AgPdF4 in I4/mcm by r2SCAN -> reflectance at 450 nm 9 %, reflectance at 550 nm 23 %, reflectance at 633 nm 19 %, reflectance at 650 nm 18 %